## TiTaC<sub>2</sub> in #166, point defect N<sub>i</sub><sup>0</sup>, supercell size: 28 atoms
DFT-PBE results
electronic DOS in a window of about ±0.4 eV centered on the Fermi energy: 0.268 states/eV per atom

## Ag<sub>3</sub>In<sub>4</sub> in #38, point defect Cd<sub>In</sub> (11-fold site), with 12.5% cadmium
DFT-r2SCAN results
remark: doubtful
electronic DOS in a window of about ±0.4 eV centered on the Fermi energy: 0.305 states/eV per atom

## MgScB<sub>4</sub> in #47, point defect V<sub>Mg</sub><sup>0</sup>, supercell size: 24 atoms
DFT-PBEsol results
electronic DOS in a window of about ±0.4 eV centered on the Fermi energy: 0.211 states/eV per atom

## NbMoSe<sub>2</sub>Te<sub>2</sub> in #187, point defect Te<sub>Se</sub><sup>0</sup>, supercell size: 24 atoms
rev-vdW-DF2 results
electronic DOS in a window of about ±0.4 eV centered on the Fermi energy: 0.466 states/eV per atom

## TiMoS2Se2 in P3m1, neutral Se-on-S antisite (next to 3 Ti), 24-atom cell
DFT (LDA) results
electronic DOS in a window of about ±0.4 eV centered on the Fermi energy: 0.278 states/eV per atom

## GeSi<sub>2</sub>C<sub>2</sub>Sn in #119, point defect V<sub>Sn</sub><sup>0</sup>, supercell size: 30 atoms
DFT (LDA) results
electronic DOS in a window of about ±0.4 eV centered on the Fermi energy: 0.224 states/eV per atom

## NbWS<sub>2</sub>Se<sub>2</sub> in #187, point defect Bi<sub>Nb</sub>, site fraction 1/4
GFN1-xTB (tight binding) results
electronic DOS in a window of about ±0.4 eV centered on the Fermi energy: 0.399 states/eV per atom

## LaIrP in #109
MS2 results
electronic DOS in a window of about ±0.4 eV centered on the Fermi energy: 0.590 states/eV per atom